Simulation summary

[HSE06 on r²SCAN+rVV10 geometries] rock salt GaN with Mg on 6.25% of the cation sites and Mo on 2.08% of the cation sites, stress-free, one quasi-random Ga44Mg3MoN48 cell (remark: not checked against measurements): E_VBM − E_VBM(wurtzite), aligned at the anions = -0.03 eV, conduction band edge position relative to the wurtzite conduction band edge, aligned at the anions = 0.04 eV
[HSE06 on r²SCAN+rVV10 geometries] hexagonal Al0.67Sc0.33N (layered, basal planes fixed flat) with site occupancies of 2.08% Hf (cation) and 2.08% C (anion), stress-free, one quasi-random Al31Sc16HfCN47 cell (remark: not checked against measurements): E_VBM − E_VBM(wurtzite), aligned at the anions = 0.87 eV, conduction band edge position relative to the wurtzite conduction band edge, aligned at the anions = -0.59 eV
[HSE06 on r²SCAN+rVV10 geometries] rock salt Al0.75Sc0.25N with P on 2.08% of the anion sites, stress-free, one quasi-random Al36Sc12PN47 cell (remark: not checked against measurements): E_VBM − E_VBM(wurtzite), aligned at the anions = 0.78 eV, conduction band edge position relative to the wurtzite conduction band edge, aligned at the anions = -0.53 eV
[HSE06 on r²SCAN+rVV10 geometries] cubic rocksalt (B1) AlN with beryllium and zirconium substituting 8.33% and 8.33% of the cations, respectively, stress-free, one quasi-random Al40Be4Zr4N48 cell (remark: not checked against measurements): E_VBM − E_VBM(wurtzite), aligned at the anions = 0.59 eV, conduction band edge position relative to the wurtzite conduction band edge, aligned at the anions = -0.09 eV
[HSE06 on r²SCAN+rVV10 geometries] cubic rocksalt (B1) GaN with strontium and silicon substituting 4.17% and 4.17% of the cations, respectively, stress-free, one quasi-random Ga44Sr2Si2N48 cell (remark: not checked against measurements): E_VBM − E_VBM(wurtzite), aligned at the anions = 0.04 eV, conduction band edge position relative to the wurtzite conduction band edge, aligned at the anions = -1.29 eV
[HSE06 on r²SCAN+rVV10 geometries] (Na, Al) co-doped layered hexagonal ZnO with 4.17% Na and 4.17% Al on the cation sites, layers held flat, stress-free, one quasi-random Zn44Na2Al2O48 cell (remark: not checked against measurements): E_VBM − E_VBM(wurtzite), aligned at the anions = -0.03 eV, conduction band edge position relative to the wurtzite conduction band edge, aligned at the anions = 0.05 eV
[HSE06 on r²SCAN+rVV10 geometries] cation-deficient rocksalt ZnO with 8.33% Ga and 4.17% compensating vacancies on the cation sublattice, stress-free, one quasi-random Zn42Ga4O48 cell (remark: not checked against measurements): E_VBM − E_VBM(wurtzite), aligned at the anions = -0.29 eV, conduction band edge position relative to the wurtzite conduction band edge, aligned at the anions = 0.29 eV
[HSE06 on r²SCAN+rVV10 geometries] cubic zinc-blende AlN with 12.5% of the cations substituted by Zn and 12.5% by Sn, stress-free, one quasi-random Al36Zn6Sn6N48 cell (remark: not checked against measurements): E_VBM − E_VBM(wurtzite), aligned at the anions = -0.21 eV, conduction band edge position relative to the wurtzite conduction band edge, aligned at the anions = 0.05 eV